1. the reaction O3* → O2* + O* on Rh(111) precovered with 4.0 Cl per nm², 1.01 nm² cell: harmonic transition-state theory on r2SCAN+rVV10//rev-vdW-DF2 (remark: the same calculation in rev-vdW-DF2 missed its lab check on clean surfaces' barriers; a stray imaginary mode, so a lower structure may lie near; any barrier to entering the layer is left out; no saddle was found on the path; the slab's lower magnetic state isn't used) base-10 logarithm of the reaction probability per incident gas molecule at 300 °C, if not blocked by the layer 0.0